compound & symmetry & case & functional & remark & equilibrium activation energy for diffusion by the interstitial mechanism, relative to its most stable site (Ni-rich limit) [eV] & equilibrium activation energy for diffusion by the interstitial mechanism, relative to its most stable site (Si-rich limit) [eV] \\
\hline
NiSi2 & Fm-3m & dissolved Mo, rich limits set by the pure elements or spontaneous vacancies, ignoring other compounds & PBEsol on r2SCAN geometries & not checked against measurements; this route is in doubt & 5.45 & 5.45 \\